With ωB97X-D3(BJ), we obtain for gaseous Pt(CO)3(NH3)⁺ (doublet, cation of: amminetricarbonylplatinum) a largest C-Pt-N angle of 154 degrees.